formula & symmetry & theory & smallest principal plasma frequency ħω_p [eV] & intermediate-to-maximum principal plasma frequency ratio & solar absorption efficiency of a flat surface [%] & daylight transmittance at a film thickness of 200 nm [%] & Q_LSP (−ε′/ε″) at 555 nm & spectral reflectance at 555 nm [%] \\
\hline
Cs8Pt & I4/m & DFT-r2SCAN & 1.78 & 0.62 & 63 & 7 & 0.00 & 9 \\